{"formula": "tin impurity at the (11-21)[1-100] symmetric tilt boundary in hexagonal close-packed ruthenium", "case": "one impurity atom per 0.84 nm²", "xc": "RPBE", "remark": "the same calculation in r2SCAN missed its lab check", "segregation energy at the most stable site, relative to a substitutional site in bulk Ru (negative = favorable segregation) [eV]": -0.50}
{"formula": "wurtzite GaN with B on 4.17% of the cation sites", "case": "(0001) film at +3% biaxial strain, one quasi-random Ga46B2N48 cell, lowest unconstrained path found for polarization reversal in 48 formula units", "xc": "r²SCAN+rVV10", "remark": "not checked against measurements", "energy barrier to polarisation reversal, ΔE_b [meV per formula unit]": 100.5}
{"formula": "amorphous TiO2 surface bearing 4.1 OH groups per nm²", "case": "HfCl4 adsorbed on a full inhibitor layer of butylphosphonic acid (bound by BuPO3H2 + OH* → PC4H10O3* + H2O; 3.4 per nm²), less one molecule per cell,, surface cell area 1.46 nm², p = 10 Pa", "xc": "transition-state theory on ωB97M-V//r²SCAN+rVV10", "remark": "not checked against measurements; a better pose may have been missed; one patch of a glass that a learned potential made; the reference layer relaxed to a lower form; with estimated vibrations", "log10 θ_mol,eq (fractional, non-reactive) at 250 °C": -0.1}
{"formula": "gas-phase ion-pair dissociation e⁻ + CFClI → CFCl⁺ + I⁻ + e⁻", "xc": "B2GP-PLYP-D3(BJ)//ωB97X-D3(BJ)", "remark": "not checked against measurements", "thermodynamic threshold (T = 0 K) [eV]": 8.38}
{"formula": "GaAs (110) surface, otherwise clean", "case": "reaction H2(g) + CH3* → H* + CH4(g) (exchange with a surface group; the molecule's H atom bonds to the surface group's C atom, and the rest of the molecule stays on the surface) at a surface Ga atom, H on an adjacent As, 1.35 nm² surface cell", "xc": "transition-state theory on ωB97M-V//r²SCAN+rVV10", "remark": "not checked against measurements", "lg(r/s⁻¹) per free surface site, gas → TS, 1 Torr, 400 °C": -8.5, "lg(r/s⁻¹) per free surface site, gas → TS, 1 Torr, 550 °C": -6.3, "lg(r/s⁻¹) per free surface site, gas → TS, 1 Torr, 700 °C": -4.8}
{"formula": "gas-phase reaction Cu(P(CH3)3)(acac) → Cu(P(CH3)3) + acac", "case": "acac: acetylacetonate", "xc": "ωB97M(2)//PBE0-D3(BJ)", "remark": "not checked against measurements", "molar reaction enthalpy at 298 K [kJ/mol]": 438.3}
{"formula": "zinc-blende aluminium arsenide", "sg": "#216", "case": "substitutional S impurity at the As site, charge state +1, free-carrier scattering neglected", "xc": "HSE06 (partly with r²SCAN force constants) + T-matrix and Boltzmann transport", "remark": "the same calculation in r2SCAN missed its lab check on dopants that give free carriers; the defect's scattering is probably a little low", "threshold defect concentration (10% decrease in lattice thermal conductivity κ_lat, 300 K) [per cm³]": 1.2e+19, "threshold defect concentration (50% decrease in lattice thermal conductivity κ_lat, 300 K) [per cm³]": 2e+20}
{"formula": "amorphous form of InGaZnO4", "case": "Zn atom (bonded to 4 O at 1.85 to 2.17 Å), defect-free quenched configuration #7", "xc": "r²SCAN with semicore states", "remark": "such values missed their lab check; a learned potential made the glass; the sign means little, as η is near 1", "C_Q (e²qQ/h) of ⁶⁷Zn [MHz]": -37.1}
{"formula": "vacancy-compensated Co-doped HfO2 in the antipolar Pbca structure, 9.38% Co on cation sites, 4.69% V_O on O sites", "case": "zero stress, one Hf29Co3O61 special quasirandom structure (SQS)", "xc": "HSE06 on r²SCAN+rVV10 geometries", "remark": "not checked against measurements", "energy above the polar orthorhombic phase (Pca2_1) [meV per formula unit]": -9.4}
{"formula": "CCCCC* → CCC* + C2* on Ir(211)", "xc": "rev-vdW-DF2", "remark": "this method missed its lab check", "activation energy from the adsorbed reactant [eV]": 1.14}
{"formula": "a-InGaZnO (In:Ga:Zn = 4:2:3)", "case": "O atom (neighbours Zn at 1.86 Å (which has 4 O), Zn at 1.88 Å (4 O), In at 2.05 Å (5 O); 2.45 Å from the defect) at interstitial H (charge -1; as H on metal; nearest metals In at 1.9 Å, In at 2.1 Å, In at 3.0 Å, Zn at 3.3 Å and Ga at 3.6 Å)", "xc": "LAK ΔSCF on r²SCAN geometries", "remark": "not checked against measurements; a learned potential made the glass; usually not the lowest form at this charge; without the cell's charged background, about 0.2 eV higher per unit of positive charge", "O 1s core-level binding energy shift relative to the O average in the defect-free film [eV]": -0.67}
{"formula": "Cu monomer on the bare TiN(111) surface with Ti termination", "xc": "transition-state theory on r²SCAN+rVV10 with rev-vdW-DF2's prefactor", "remark": "this method missed its lab check on barriers; the program warned about an electronic state; the slab's magnetism may be an artefact; only a scale, as the barrier is under 3 kT", "adatom hop rate per path along the easy diffusion direction at 250 °C [s⁻¹]": 1.5e+11, "adatom hop rate per path along the easy diffusion direction at 400 °C [s⁻¹]": 2.5e+11}